According to r2SCAN, an O atom (bonded to 1 In and 3 Zn; 3.67 Å from the defect) at interstitial H (charge -1; as a hydroxyl; nearest metals Ga at 2.3 Å, Zn at 2.4 Å, Zn at 2.7 Å, Ga at 2.8 Å and In at 2.9 Å) in amorphous InGaZnO4 of low density (5.53 g/cm³) (remark: not checked against measurements; a learned potential made the glass; metals trap two of the electrons, and in HSE06 such forms are almost never as stable as charge +1; without the cell's charged background, about 0.2 eV higher per unit of positive charge; with the core hole its sign may differ) has an O 1s binding energy shift in the initial-state approximation, relative to the O mean in the pristine film of 0.02 eV and an initial-state O 1s core-level binding energy shift relative to the same atom in the defect-free structure of -0.10 eV.